Simulation summary

[MACE-MPA-0 (machine-learned potential)] InGaN2 (space group P3m1), +2.4% biaxial strain in the (0001) plane, other dimensions held: ΔE vs. the undeformed cell = 13.10 meV atom⁻¹, mean biaxial stress (tension positive) = 6.027 GPa